[r2SCAN+rVV10] tetragonal SrMoO4 (101)/hexagonal ZnO (10-10) interface, lattice match 2: work of separation = 0.943 J/m², shortest distance across = 2.01 Å, interface dipole = -1.57 eV
[r2SCAN+rVV10 with HSE06 band edges] cubic CsCl (110) covered by tetragonal MnO2 (110): valence offset (film less substrate) = -0.800 eV, conduction offset (film less substrate) = -5.61 eV
[r2SCAN+rVV10 with HSE06 band edges] Pm-3m K3OI(110) on I-42d CuInSe2(101): valence offset (film less substrate) = 0.529 eV, conduction offset (film less substrate) = 2.14 eV
[r2SCAN+rVV10 with HSE06 band edges] trigonal Se (10-10) covered by rhombohedral BaGeF6 (01-12): valence offset (film less substrate) = -5.00 eV, conduction offset (film less substrate) = 1.98 eV
[HSE06 + SOC] Ge/Ge0.5Si0.5 heterostructure, coherently strained to (001)-oriented Si: electron barrier from the first layer into the second = -0.215 eV, hole barrier from the first layer into the second = 0.541 eV, calculated first layer's gap = 0.455 eV, calculated second layer's gap = 0.781 eV
[r2SCAN+rVV10 with HSE06 band edges] cubic MgTe2 (110) covered by cubic AlAs (110): valence offset (film less substrate) = -0.209 eV, conduction offset (film less substrate) = 0.0285 eV
[r2SCAN+rVV10] tetragonal HfH2 (101)/hexagonal AlN (11-20) interface (remark: this method failed a lab check: work of separation): work of separation = 1.68 J/m²
[HSE06 + SOC] Ge/Zn0.25Cd0.625Mg0.125S heterostructure, coherently strained to (110)-oriented Ge: hole barrier from the first layer into the second = 2.11 eV, calculated first layer's gap = 0.716 eV, calculated second layer's gap = 2.55 eV
[r2SCAN+rVV10 with HSE06 band edges] tetragonal Sr4P2O (001) covered by cubic ZnS (100): valence offset (film less substrate) = -1.22 eV, conduction offset (film less substrate) = 0.278 eV
[r2SCAN+rVV10] rhombohedral RbDyS2 (10-11)/tetragonal SnO2 (100) interface: work of separation = 0.658 J/m², shortest distance across = 2.32 Å, interface dipole = -2.16 eV
[r2SCAN+rVV10] bcc Ta (100)/orthorhombic SrGd2O4 (001) interface: shortest distance across = 2.00 Å, interface dipole = 1.87 eV
[r2SCAN+rVV10 with HSE06 band edges] WSe2 monolayer/Cu (110) (remark: this method failed a lab check: a barrier's change between two contacts, against spectra): electron barrier = 0.644 eV, hole barrier = 1.11 eV